We ran r²SCAN on an additional yttrium atom in the amorphous Ru50Zr50 matrix (atom relaxed after insertion at the largest voids, unweighted mean over sites) (remark: a learned potential made the glass) and found that its q_Bader(Y) at the energy minimum is 1.35 e, its V_Bader(Y) at the energy minimum is 15.5 Å^3, its local moment on the Y atom at its resting site is 0 μ_B and its dNN of Y at its relaxed site is 2.75 angstrom.
We ran r²SCAN on Y-for-Ti substitution in amorphous Ti47N33O20 (mean of the per-site values) (remark: a learned potential made the glass) and found that its QB(Y) is 1.83 e, its Y Bader volume is 11.9 Å^3, its magnetic moment of the yttrium atom, m(Y) is 0 μ_B and its nearest-neighbor distance of Y is 2.21 angstrom.
When Y on Ir's site in IrSi (Pnma) is calculated with r²SCAN, the net Bader charge of yttrium is 1.64 e, the Y site moment, m(Y) is 0 μ_B, the Ω_rel is 15.7 Å^3, the shortest yttrium-silicon distance is 2.69 angstrom and the shortest yttrium-iridium distance is 2.78 angstrom.
We ran r2SCAN on r2SCAN+rVV10 geometries on a surface Y atom (bonded to 5 O, and to O of the adsorbate; 1.0 Å below the adsorbate-free surface's top heavy atom) beside intact adsorbed MoO2Cl2 on bare bixbyite Y2O3(111) (coverage 0.52 per nm²) (remark: partly dissociated, with a bond stretched by over 18%; at best metastable, as a reacted form is lower) and found that its atoms-in-molecules (AIM) charge on Y in the ground state is 2.18 e and its Q_Bader of Y (final state, incl. core-hole charge) is 2.50 e.
We ran r²SCAN on Y migration by the vacancy mechanism in TiAl3 (I4/mmm) (on Al's site, paired with a vacancy of Al) and found that its Bader charge of Y in the lowest-energy configuration is 1.14 e, its Y magnetic moment in the lowest-energy configuration is 0.19 μ_B, its relaxation volume Ω_rel of the lowest-energy state is 8.0 Å^3, its nearest yttrium-titanium separation in the lowest-energy state is 2.70 angstrom and its nearest yttrium-aluminum separation in the lowest-energy state is 2.86 angstrom.